crystal & symmetry & system & theory & remark & result \\
\hline
orthorhombic Zn$_7$Pd$_7$Ni$_2$Sc$_2$ & Cmmm & - & DFT-r2SCAN & - & bulk modulus 150 GPa \\
CuAl & Pnma & (001) surface & DFT-r2SCAN & - & surface energy 1.35 J/m2 \\
triclinic Mg$_3$Y$_6$O$_2$N$_2$Se$_6$F$_2$ & P-1 & (1-11) surface plane & r2SCAN+rVV10 & - & surface energy 0.99 J/m2 \\
tetragonal Bi$_3$Sr$_5$O & I4/mcm & - & r2SCAN+rVV10 & - & shear modulus 26 GPa; Young's modulus 62 GPa \\
monoclinic Sc$_8$Rb$_3$S$_{12}$ & P2/m & (001) surface plane & r2SCAN+rVV10 & - & surface energy 0.31 J/m2 \\
CdI2-type SiS2 & P-3m1 & - & r2SCAN+D4 & - & bulk modulus 45 GPa \\
monoclinic Co$_3$YO$_6$ & C2/m & - & DFT-r2SCAN & - & shear modulus 95 GPa; Young's modulus 240 GPa \\
tetragonal AgRuMn$_2$ & P4/nmm & (001) surface plane & RPBE & - & adsorption energy of H by RPBE 0.41 eV; adsorption energy of N by RPBE 2.85 eV; adsorption energy of H less that of N by RPBE -2.44 eV \\
monoclinic CdP$_2$O$_6$N$_2$H$_6$ & P2$_1$ & - & r2SCAN+D4 & - & density 3.10 g/cm³; energy above competing phases 14 meV/atom \\
Rb2MgCl4 & I4/mmm & - & r2SCAN+rVV10 & - & volume 28.2 Å³/atom \\
tetragonal Co$_2$ZrSi$_2$ & I4/mmm & - & r2SCAN, from the Fermi surface & - & mean plasma frequency 4.45 eV \\
Co3Ga2Ge2 & R-3m & - & DFT-r2SCAN & - & energy of formation -0.07 eV/atom \\
monoclinic Sc$_{15}$Fe$_7$TlGeS$_{32}$ & Cm & - & DFT-r2SCAN & - & shear modulus 28 GPa; Young's modulus 75 GPa \\
RbAgZrTeSe2 & Cmcm & neutral Ag vacancy, Ag-rich & r2SCAN+rVV10 & - & defect formation energy -0.18 eV \\
triclinic Al$_2$Fe$_3$Si$_3$ & P-1 & (010) surface plane, NSP calculation & DFT-r2SCAN & - & work function 4.79 eV \\
Sr3PbTeSe3 & Pm-3m & - & r2SCAN+rVV10 & - & density 5.45 g/cm³; cohesive energy 4.28 eV/atom \\
tetragonal InCaTe$_2$ & P4/mmm & - & r2SCAN+rVV10 & - & density 5.47 g/cm³; energy above competing phases 58 meV/atom; cohesive energy 3.59 eV/atom; states at Fermi level 0.28 per eV per atom \\
orthorhombic NiTh$_2$N & Cmcm & (001) surface plane, NSP calculation & DFT (LDA) & - & work function 3.01 eV \\
Tl2CuTaTe4 & C2/c & neutral Cu vacancy & r2SCAN+rVV10 & - & change of the net moment by a vacancy 0.00 μB \\
hP16-tungsten triboride & - & (11-22) surface plane & DFT-r2SCAN & - & work function 4.83 eV \\
rhombohedral Ti$_{13}$P$_2$S$_{27}$ & R3 & - & HSE06+D3 & - & calculated band gap 0.42 eV \\
Ge3Se5F2 & P21 & (001) surface & HSE06, as a correction to r2SCAN+rVV10 & the crystal distorts in a learned potential & ionisation energy by HSE06 at the most stable face 8.06 eV; electron affinity by HSE06 5.73 eV \\
monoclinic ordered Lu$_6$Zr$_5$Ge$_{0.5}$Si$_{0.5}$O$_{21}$ & Cm & - & DFT-r2SCAN & - & density 6.23 g/cm³; energy above competing phases 122 meV/atom \\
RbSi6C6H12I & P21/m & - & DFT-r2SCAN & - & net moment 0.00 μB/atom \\
tetragonal ZrSiO & P4/nmm & (203) surface plane & DFT-r2SCAN & - & surface energy 1.17 J/m2 \\
Ag2MnWO6 & P-31c & - & HSE06+D3 & - & calculated least direct gap 2.93 eV; calculated band gap with spin-orbit coupling 2.71 eV; density 7.44 g/cm³; energy above competing phases 16 meV/atom \\
trigonal Sn$_{10}$Au$_4$Pd$_{11}$IrSb$_6$ & P-3m1 & - & DFT (LDA) & - & net moment 0.00 μB/atom \\
orthorhombic zinc selenate & Pnma & - & derived from HSE06, and from the study of self-trapping (r2SCAN+rVV10, with the carrier's self-interaction removed) & - & calculated band gap less the depth of the self-trapped hole's level 2.68 eV \\
tetragonal CdCuAgSiSe$_4$ & I-4 & (001) surface plane & DFT-r2SCAN & may be polar & surface energy 0.96 J/m2 \\
hexagonal AlInO$_3$ & P6$_3$/mmc & - & DFT-r2SCAN & - & density 5.81 g/cm³; energy above competing phases 33 meV/atom; cohesive energy 5.44 eV/atom \\
MgCd3Sb8Si2Br16 & P-3m1 & - & r2SCAN+rVV10 & - & net moment 0.00 μB/atom \\
Rb5NaAl3O3(BO3)3 & P-6 & - & a learned potential, on slabs that it relaxed and DFT didn't & - & mean surface energy of the equilibrium shape, from slabs that a learned potential relaxed and DFT didn't 0.44 J/m²; share of the equilibrium shape on its main form of face, from slabs that a learned potential relaxed and DFT didn't 77 %; flatness of the equilibrium shape, from slabs that a learned potential relaxed and DFT didn't 1; elongation of the equilibrium shape, from slabs that a learned potential relaxed and DFT didn't 2.42; sphericity of the equilibrium shape, from slabs that a learned potential relaxed and DFT didn't 0.83 \\